{"formula": "bond-breaking step that turns adsorbed NH₂ into adsorbed NH plus hydrogen adatom on N/Ti-terminated TiN(100)", "xc": "r²SCAN+rVV10//rev-vdW-DF2", "remark": "not checked against measurements", "ΔE_rxn (species adsorbed separately) [eV]": 1.07}
{"formula": "bare W(110)", "case": "reaction [S]* + HfCp2Me2 → Me* + [S]Hf(C5H5)2Me* (HfCp2Me2 = bis(cyclopentadienyl)dimethylhafnium) at a full inhibitor layer of butanethiol (bound by BuSH → C4H9* + S* + ½ H2; 2.7 per nm²), 1.48 nm² cell", "xc": "rev-vdW-DF2//r²SCAN+rVV10", "remark": "not checked against measurements", "ΔEr for forming the adsorbed products from the non-interacting reactants [eV]": 0.74}
{"formula": "AlH(CH₃)₂* → AlH(CH₃)* + CH₃* on Al/Rh-terminated RhAl(110)", "xc": "rev-vdW-DF2", "remark": "this method puts whole depositions too far uphill; a bond is so stretched that an adsorbate may be little more than its pieces", "ΔE_rxn (species adsorbed separately) [eV]": -0.19}
{"formula": "formation of acac* and Si(CH₃)₂* from Si(CH₃)₂(OC(CH₃)(CHC(CH₃)(O)))* on the (110) surface of molybdenum", "case": "acac: acetylacetonate", "xc": "RPBE//rev-vdW-DF2", "remark": "not checked against measurements", "ΔE_rxn (species adsorbed separately) [eV]": -0.49}